DFT results

rev-vdW-DF2//r²SCAN+rVV10 predicts that the reaction In* + 3 F* + H(Me2amd)(g) → In vacancy + InF2(Me2amd)(g) + HF(g) (Me2amd = N,N'-dimethylacetamidinate) at a top In atom (originally bonded to 3 O and 3 F) on fluorinated bixbyite In2O3(111), with 3.4 F per nm² (1.78 nm² cell) (remark: r2SCAN+rVV10 missed its lab check on which materials etch) has an overall energy of reaction per atom etched of 4.83 eV.